First-principles data

r2SCAN+rVV10 with HSE06 band edges gives ZnPdF6(01-12)/Sr3P2O8(01-12), coincidence cell 2 a hole barrier from ZnPdF6 into Sr3P2O8 of -1.90 eV and an electron barrier from Sr3P2O8 into ZnPdF6 of -5.53 eV.

r2SCAN+rVV10 with HSE06 band edges predicts that TiPtGe(110)/Cu3VS4(110) has a hole barrier from TiPtGe into Cu3VS4 of 0.560 eV and an electron barrier from Cu3VS4 into TiPtGe of 0.0628 eV.

r2SCAN+rVV10 with HSE06 band edges gives Fddd InOF(100) on I-42d AgGaS2(110) a hole barrier from InOF into AgGaS2 of -2.43 eV and an electron barrier from AgGaS2 into InOF of -1.56 eV.

r2SCAN+rVV10 with HSE06 band edges gives R-3m KErTe2(10-14) on Ia-3 Sc2O3(110) (remark: 4f levels left out) a hole barrier from KErTe2 into Sc2O3 of 3.41 eV and an electron barrier from Sc2O3 into KErTe2 of -0.634 eV.

r2SCAN+rVV10 with HSE06 band edges gives Fe2O3(0001)/rhombohedral Al2O3(0001) a hole barrier from Fe2O3 into Al2O3 of 0.866 eV and an electron barrier from Al2O3 into Fe2O3 of -3.89 eV.

r2SCAN+rVV10 with HSE06 band edges gives Sr2PdO3(001)/SrNb2O6(010) a hole barrier from Sr2PdO3 into SrNb2O6 of 1.91 eV and an electron barrier from SrNb2O6 into Sr2PdO3 of -0.574 eV.

r2SCAN+rVV10 with HSE06 band edges gives KBr(100)/cubic BN(110) a hole barrier from KBr into BN of 1.29 eV and an electron barrier from BN into KBr of 1.01 eV.

r2SCAN+rVV10 with HSE06 band edges gives Bi2In4S9(001)/cubic LaAlO3(110), coincidence cell 2 a hole barrier from Bi2In4S9 into LaAlO3 of 1.88 eV and an electron barrier from LaAlO3 into Bi2In4S9 of -0.682 eV.

In the lab, the interface of GaN with Si shows a valence band offset of 1.8 eV (in size) and a conduction band offset of 0.5 eV (in size). r2SCAN+rVV10 with HSE06 band edges gives Fd-3m Si(111) on F-43m GaN(111)A, fit 2 a hole barrier from Si into GaN of 1.21 eV and an electron barrier from GaN into Si of -0.678 eV.

r2SCAN+rVV10 with HSE06 band edges predicts that CdCN2(01-12)/monoclinic HfZrO4(001) [ferroelectric hafnia (100)], coincidence cell 2 has a hole barrier from CdCN2 into HfZrO4 of 1.85 eV and an electron barrier from HfZrO4 into CdCN2 of -0.274 eV.

r2SCAN+rVV10 with HSE06 band edges predicts that SiGe(110)/HoAuSn(110), coincidence cell 2 (remark: 4f levels left out) has a hole barrier from SiGe into HoAuSn of -0.595 eV and an electron barrier from HoAuSn into SiGe of 0.373 eV.

r2SCAN+rVV10 with HSE06 band edges gives Li2S(111)/HfS2(0001) a hole barrier from Li2S into HfS2 of 0.839 eV and an electron barrier from HfS2 into Li2S of 3.32 eV.

r2SCAN+rVV10 with HSE06 band edges predicts that cubic ZnS(110)/Sb2Te2Se(0001) has a hole barrier from ZnS into Sb2Te2Se of -1.81 eV and an electron barrier from Sb2Te2Se into ZnS of 1.39 eV.

r2SCAN+rVV10 with HSE06 band edges predicts that Fd-3m La2Zr2O7(110) on Fd-3m Ge(110) has a hole barrier from La2Zr2O7 into Ge of -3.83 eV and an electron barrier from Ge into La2Zr2O7 of 1.05 eV.

r2SCAN+rVV10 with HSE06 band edges gives WS2(0001)/6H SiC(0001)B a hole barrier from WS2 into SiC of 0.230 eV and an electron barrier from SiC into WS2 of -1.18 eV.

r2SCAN+rVV10 with HSE06 band edges predicts that FeP2(101)/NaInSe2(10-14) has a hole barrier from FeP2 into NaInSe2 of 0.458 eV and an electron barrier from NaInSe2 into FeP2 of 0.291 eV.

r2SCAN+rVV10 with HSE06 band edges gives Si(111)/Ag2SO4(001) a hole barrier from Si into Ag2SO4 of 1.82 eV and an electron barrier from Ag2SO4 into Si of -0.227 eV.

r2SCAN+rVV10 with HSE06 band edges predicts that Sr2NI(0001)/rhombohedral Al2O3(0001) has a hole barrier from Sr2NI into Al2O3 of 0.621 eV and an electron barrier from Al2O3 into Sr2NI of -4.78 eV.

r2SCAN+rVV10 with HSE06 band edges gives monoclinic Al2O3(100)/Ba2MgWO6(100) a hole barrier from Al2O3 into Ba2MgWO6 of 0.401 eV and an electron barrier from Ba2MgWO6 into Al2O3 of 2.75 eV.

r2SCAN+rVV10 with HSE06 band edges predicts that LaN(100)/BaZnF4(110) has a hole barrier from LaN into BaZnF4 of 4.40 eV and an electron barrier from BaZnF4 into LaN of -2.12 eV.

r2SCAN+rVV10 with HSE06 band edges gives Pnna BiTaO4(010) on F-43m BeSe(110) a hole barrier from BiTaO4 into BeSe of 0.0414 eV and an electron barrier from BeSe into BiTaO4 of 0.919 eV.

r2SCAN+rVV10 with HSE06 band edges predicts that Bi2Se3(0001)/ε-GaSe(0001) has a hole barrier from Bi2Se3 into GaSe of -0.301 eV and an electron barrier from GaSe into Bi2Se3 of -1.86 eV.

r2SCAN+rVV10 with HSE06 band edges gives CsAuCl3(112)/ZnTe(110) a hole barrier from CsAuCl3 into ZnTe of -0.984 eV and an electron barrier from ZnTe into CsAuCl3 of -2.18 eV.

r2SCAN+rVV10 with HSE06 band edges predicts that AlAs(110)/BaCu4S3(011) has a hole barrier from AlAs into BaCu4S3 of -0.508 eV and an electron barrier from BaCu4S3 into AlAs of 0.605 eV.